compound, symmetry, case, functional, remark, result
4H-SiC, P63mc, "interstitial C next to interstitial N, 4H polytype, charge 0, spin 1/2, about C1 symmetry, nucleus: C with 1 N at 1.43 Å, 1 C at 1.50 Å and 2 Si at 1.84 to 1.85 Å, 1.5 Å from the atom with the most spin", PBEsol on HSE06 geometries, this charge is never the stable one, isotropic ¹³C hyperfine coupling constant -12.3 MHz; axial component b of the carbon-13 hyperfine tensor (A∥ = a + 2b) 6.35 MHz; spin density integrated over the atom's Voronoi cell 0.059 electrons
C, Fd-3m, "O substitutional (O_C), charge +1, spin 1/2, about C3v symmetry, nucleus: C with 4 C at 1.53 to 1.55 Å, 2.32 Å from the atom with the most spin, mean of 3 alike", HSE, -, isotropic ¹³C hyperfine coupling constant 39.4 MHz; axial component b of the carbon-13 hyperfine tensor (A∥ = a + 2b) 4.63 MHz; spin density integrated over the atom's Voronoi cell 0.038 electrons; s-projected spin magnetization within the atom's PAW sphere 0.006 electrons; PAW-sphere p spin population of the atom 0.022 electrons